InGaZnO4 (amorphous), Zn atom (bonded to 5 O; 3.97 Å from the defect) at interstitial H (charge -1; as a hydroxyl; nearest metals Ga at 2.3 Å, Ga at 2.4 Å, Zn at 2.4 Å, In at 2.6 Å and Zn at 2.7 Å) by r2SCAN (remark: not checked against measurements; a learned potential made the glass; it may ionize in a larger cell; metals trap two of the electrons, and in HSE06 such forms are almost never as stable as charge +1; includes a lasting rearrangement of the glass; without the cell's charged background, about 0.2 eV higher per unit of positive charge; with the core hole its sign may differ) -> initial-state Zn 1s binding-energy shift (relative to its element's mean in the defect-free film) 0.04 eV, initial-state Zn 1s binding-energy shift (relative to the same atom without the defect) 0.00 eV
amorphous InGaZnO_x (In/Ga/Zn molar ratio 1/3/6), Zn atom (bonded to 5 O; 3.55 Å from the defect) at an O vacancy (charge 0; the missing O was bonded to 1 In, 2 Ga and 1 Zn; nearest metals Ga at 1.6 Å, Ga at 1.7 Å, Zn at 1.8 Å, In at 2.8 Å and Ga at 3.2 Å) by r2SCAN (remark: not checked against measurements; a learned potential made the glass; with the core hole its sign may differ) -> initial-state Zn 1s binding-energy shift (relative to its element's mean in the defect-free film) -0.48 eV, initial-state Zn 1s binding-energy shift (relative to the same atom without the defect) -0.06 eV
amorphous InGaZnO_x (In/Ga/Zn molar ratio 2/1/2), Zn atom (bonded to 4 O; 3.16 Å from the defect) at an O vacancy (charge +2; the missing O was bonded to 2 In and 2 Zn; nearest metals In at 2.4 Å, Zn at 2.7 Å, In at 2.8 Å, Zn at 3.2 Å and In at 3.6 Å) by r2SCAN (remark: not checked against measurements; a learned potential made the glass; includes a lasting rearrangement of the glass; without the cell's charged background, about 0.2 eV higher per unit of positive charge; with the core hole its sign may differ) -> initial-state Zn 1s binding-energy shift (relative to its element's mean in the defect-free film) -0.21 eV, initial-state Zn 1s binding-energy shift (relative to the same atom without the defect) -0.07 eV
amorphous InGaZnO_x (In/Ga/Zn molar ratio 2/1/3), Zn atom (bonded to 4 O; 3.53 Å from the defect) at an O vacancy holding two H (charge +2; as one H on metal and a hydroxyl; the missing O was bonded to 1 In and 2 Zn; nearest metals Zn at 1.9 Å, In at 2.2 Å, Zn at 2.4 Å, In at 3.1 Å and Zn at 3.6 Å) by r2SCAN (remark: not checked against measurements; a learned potential made the glass; without the cell's charged background, about 0.2 eV higher per unit of positive charge; with the core hole its sign may differ) -> initial-state Zn 1s binding-energy shift (relative to its element's mean in the defect-free film) 0.21 eV, initial-state Zn 1s binding-energy shift (relative to the same atom without the defect) 0.15 eV
amorphous InGaZnO_x (In/Ga/Zn molar ratio 2/2/1), Zn atom (neighbours O at 1.88, 2.01 and 2.14 Å; H at 1.61 Å; nearest metal In at 3.27 Å; 1.61 Å from the defect) at interstitial H (charge -1; as H on metal; nearest metals Zn at 1.6 Å, In at 2.1 Å, Ga at 2.7 Å, In at 2.8 Å and In at 3.3 Å) by r2SCAN (remark: not checked against measurements; a learned potential made the glass; usually not the lowest form at this charge; includes a lasting rearrangement of the glass; without the cell's charged background, about 0.2 eV higher per unit of positive charge; with the core hole its sign may differ) -> initial-state Zn 1s binding-energy shift (relative to its element's mean in the defect-free film) 0.28 eV, initial-state Zn 1s binding-energy shift (relative to the same atom without the defect) 0.41 eV
amorphous In-Ga-Zn oxide (In:Ga:Zn = 1:1:2), Zn atom (bonded to 3 O; to 4 O without the defect; 3.16 Å from the defect) at interstitial H (charge +1; as a hydroxyl; nearest metals Zn at 2.3 Å, In at 2.5 Å, Zn at 2.6 Å, In at 2.7 Å and Zn at 3.2 Å) by r2SCAN (remark: not checked against measurements; a learned potential made the glass; without the cell's charged background, about 0.2 eV higher per unit of positive charge; with the core hole its sign may differ) -> initial-state Zn 1s binding-energy shift (relative to its element's mean in the defect-free film) 0.55 eV, initial-state Zn 1s binding-energy shift (relative to the same atom without the defect) 0.43 eV
non-crystalline Ga-Zn oxide of metal composition Ga:Zn = 1:5, Zn atom (bonded to 4 O; 2.73 Å from the defect) at an O vacancy holding one H (charge -1; as H on metal; the missing O was bonded to 1 Ga and 2 Zn; nearest metals Zn at 1.8 Å, Zn at 2.1 Å, Zn at 2.7 Å, Zn at 2.7 Å and Ga at 2.9 Å) by r2SCAN (remark: not checked against measurements; a learned potential made the glass; metals trap two of the electrons, and in HSE06 such forms are almost never as stable as charge +1; without the cell's charged background, about 0.2 eV higher per unit of positive charge; with the core hole its sign may differ) -> initial-state Zn 1s binding-energy shift (relative to its element's mean in the defect-free film) -0.41 eV, initial-state Zn 1s binding-energy shift (relative to the same atom without the defect) 0.26 eV
non-crystalline Ga-Zn oxide of metal composition Ga:Zn = 1:2, Zn atom (bonded to 4 O; 3.55 Å from the defect) at an O vacancy (charge 0; the missing O was bonded to 2 Ga and 1 Zn; nearest metals Ga at 1.5 Å, Ga at 1.6 Å, Zn at 2.0 Å, Zn at 2.7 Å and Zn at 3.6 Å) by r2SCAN (remark: not checked against measurements; a learned potential made the glass; with the core hole its sign may differ) -> initial-state Zn 1s binding-energy shift (relative to its element's mean in the defect-free film) 0.27 eV, initial-state Zn 1s binding-energy shift (relative to the same atom without the defect) 0.00 eV
amorphous In-Ga-Zn oxide (In:Ga:Zn = 5:1:6), Zn atom (bonded to 4 O; 3.69 Å from the defect) at an O vacancy holding one H (charge +1; as H on metal; the missing O was bonded to 2 In and 2 Zn; nearest metals Zn at 2.2 Å, In at 2.2 Å, Zn at 2.6 Å, Zn at 2.6 Å and In at 2.7 Å) by r2SCAN (remark: not checked against measurements; a learned potential made the glass; without the cell's charged background, about 0.2 eV higher per unit of positive charge; with the core hole its sign may differ) -> initial-state Zn 1s binding-energy shift (relative to its element's mean in the defect-free film) 0.30 eV, initial-state Zn 1s binding-energy shift (relative to the same atom without the defect) 0.09 eV
non-crystalline In-Zn oxide of metal composition In:Zn = 1:5, Zn atom (bonded to 4 O; 3.89 Å from the defect) at an O vacancy holding two H (charge +2; as one H on metal and a hydroxyl; the missing O was bonded to 3 In; nearest metals In at 2.1 Å, In at 2.2 Å, In at 2.9 Å, Zn at 3.5 Å and In at 3.6 Å) by r2SCAN (remark: not checked against measurements; a learned potential made the glass; without the cell's charged background, about 0.2 eV higher per unit of positive charge; with the core hole its sign may differ) -> initial-state Zn 1s binding-energy shift (relative to its element's mean in the defect-free film) 0.18 eV, initial-state Zn 1s binding-energy shift (relative to the same atom without the defect) 0.15 eV
amorphous In-Zn oxide (In:Zn = 1:1), Zn atom (bonded to 4 O; 3.94 Å from the defect) at an O vacancy (charge 0; the missing O was bonded to 2 In and 1 Zn; nearest metals In at 1.7 Å, Zn at 2.0 Å, In at 2.2 Å, In at 3.1 Å and Zn at 3.8 Å) by r2SCAN (remark: not checked against measurements; a learned potential made the glass; with the core hole its sign may differ) -> initial-state Zn 1s binding-energy shift (relative to its element's mean in the defect-free film) 0.24 eV, initial-state Zn 1s binding-energy shift (relative to the same atom without the defect) -0.14 eV
amorphous In-Ga-Zn oxide (In:Ga:Zn = 1:3:2), Zn atom (bonded to 4 O; 2.57 Å from the defect) at interstitial H (charge -1; as a hydroxyl; nearest metals Ga at 2.3 Å, Zn at 2.6 Å, Ga at 2.7 Å, Zn at 2.9 Å and Zn at 3.3 Å) by r2SCAN (remark: not checked against measurements; a learned potential made the glass; metals trap two of the electrons, and in HSE06 such forms are almost never as stable as charge +1; without the cell's charged background, about 0.2 eV higher per unit of positive charge; with the core hole its sign may differ) -> initial-state Zn 1s binding-energy shift (relative to its element's mean in the defect-free film) 0.19 eV, initial-state Zn 1s binding-energy shift (relative to the same atom without the defect) 0.30 eV
amorphous In-Zn oxide (In:Zn = 1:2), Zn atom (bonded to 4 O; 3.58 Å from the defect) at an O vacancy (charge +2; the missing O was bonded to 3 In and 1 Zn; nearest metals In at 2.3 Å, Zn at 2.5 Å, In at 2.7 Å, In at 3.2 Å and In at 3.3 Å) by r2SCAN (remark: not checked against measurements; a learned potential made the glass; without the cell's charged background, about 0.2 eV higher per unit of positive charge; with the core hole its sign may differ) -> initial-state Zn 1s binding-energy shift (relative to its element's mean in the defect-free film) -0.32 eV, initial-state Zn 1s binding-energy shift (relative to the same atom without the defect) -0.15 eV
amorphous InGaZnO_x (In/Ga/Zn molar ratio 1/1/4), Zn atom (bonded to 4 O; 2.42 Å from the defect) at an O vacancy holding two H (charge 0; as two H on metals; the missing O was bonded to 1 In and 3 Zn; nearest metals Zn at 1.9 Å, Zn at 2.1 Å, Zn at 2.3 Å, In at 2.6 Å and Zn at 3.1 Å) by r2SCAN (remark: not checked against measurements; a learned potential made the glass; with the core hole its sign may differ) -> initial-state Zn 1s binding-energy shift (relative to its element's mean in the defect-free film) -0.14 eV, initial-state Zn 1s binding-energy shift (relative to the same atom without the defect) 0.11 eV
non-crystalline Ga-Zn oxide of metal composition Ga:Zn = 2:1, Zn atom (neighbours O at 1.96, 2.00, 2.06, 2.11 and 2.17 Å; nearest metal Ga at 2.75 Å; 3.37 Å from the defect) at an O vacancy (charge +2; the missing O was bonded to 3 Ga; nearest metals Ga at 2.4 Å, Ga at 2.5 Å, Ga at 2.6 Å, Ga at 2.8 Å and Zn at 3.0 Å) by r2SCAN (remark: not checked against measurements; a learned potential made the glass; includes a lasting rearrangement of the glass; without the cell's charged background, about 0.2 eV higher per unit of positive charge; with the core hole its sign may differ) -> initial-state Zn 1s binding-energy shift (relative to its element's mean in the defect-free film) -0.50 eV, initial-state Zn 1s binding-energy shift (relative to the same atom without the defect) -0.31 eV
non-crystalline Ga-Zn oxide of metal composition Ga:Zn = 1:1, Zn atom (bonded to 4 O; 3.03 Å from the defect) at an O vacancy holding one H (charge -1; as H on metal; the missing O was bonded to 1 Ga and 3 Zn; nearest metals Ga at 1.5 Å, Zn at 1.7 Å, Zn at 1.8 Å, Zn at 2.0 Å and Ga at 3.3 Å) by r2SCAN (remark: not checked against measurements; a learned potential made the glass; metals trap two of the electrons, and in HSE06 such forms are almost never as stable as charge +1; without the cell's charged background, about 0.2 eV higher per unit of positive charge; with the core hole its sign may differ) -> initial-state Zn 1s binding-energy shift (relative to its element's mean in the defect-free film) -0.27 eV, initial-state Zn 1s binding-energy shift (relative to the same atom without the defect) -0.09 eV
amorphous In-Ga-Zn oxide (In:Ga:Zn = 4:1:1), Zn atom (neighbours O at 1.92, 1.98 and 2.06 Å; H at 1.74 Å; nearest metal Zn at 2.74 Å; 1.74 Å from the defect) at interstitial H (charge -1; as H on metal; nearest metals Zn at 1.7 Å, In at 2.3 Å, In at 2.4 Å, In at 2.5 Å and In at 3.0 Å) by r2SCAN (remark: not checked against measurements; a learned potential made the glass; usually not the lowest form at this charge; includes a lasting rearrangement of the glass; without the cell's charged background, about 0.2 eV higher per unit of positive charge; with the core hole its sign may differ) -> initial-state Zn 1s binding-energy shift (relative to its element's mean in the defect-free film) 0.46 eV, initial-state Zn 1s binding-energy shift (relative to the same atom without the defect) 0.57 eV
amorphous In-Ga-Zn oxide (In:Ga:Zn = 4:2:3), Zn atom (bonded to 4 O; 2.32 Å from the defect) at interstitial H (charge +1; as a hydroxyl; nearest metals Zn at 2.3 Å, In at 2.6 Å, In at 2.6 Å, Zn at 2.6 Å and In at 3.0 Å) by r2SCAN (remark: not checked against measurements; a learned potential made the glass; the structure isn't a minimum in HSE06; includes a lasting rearrangement of the glass; without the cell's charged background, about 0.2 eV higher per unit of positive charge; with the core hole its sign may differ) -> initial-state Zn 1s binding-energy shift (relative to its element's mean in the defect-free film) 0.19 eV, initial-state Zn 1s binding-energy shift (relative to the same atom without the defect) -0.03 eV
amorphous Ga-Zn oxide (Ga:Zn = 5:1), Zn atom (bonded to 4 O; 3.23 Å from the defect) at an O vacancy holding one H (charge +1; as H on metal; the missing O was bonded to 3 Ga; nearest metals Ga at 1.8 Å, Ga at 2.0 Å, Ga at 2.0 Å, Zn at 3.2 Å and Ga at 3.4 Å) by r2SCAN (remark: not checked against measurements; a learned potential made the glass; includes a lasting rearrangement of the glass; without the cell's charged background, about 0.2 eV higher per unit of positive charge; with the core hole its sign may differ) -> initial-state Zn 1s binding-energy shift (relative to its element's mean in the defect-free film) 0.34 eV, initial-state Zn 1s binding-energy shift (relative to the same atom without the defect) 0.25 eV
amorphous InGaZnO_x (In/Ga/Zn molar ratio 1/2/1), Zn atom (bonded to 4 O; to 5 O without the defect; 2.11 Å from the defect) at an O vacancy (charge 0; the missing O was bonded to 2 Ga and 1 Zn; nearest metals Ga at 1.5 Å, Ga at 1.6 Å, Zn at 2.1 Å, Zn at 3.4 Å and Ga at 3.5 Å) by r2SCAN (remark: not checked against measurements; a learned potential made the glass; with the core hole its sign may differ) -> initial-state Zn 1s binding-energy shift (relative to its element's mean in the defect-free film) 0.37 eV, initial-state Zn 1s binding-energy shift (relative to the same atom without the defect) 0.72 eV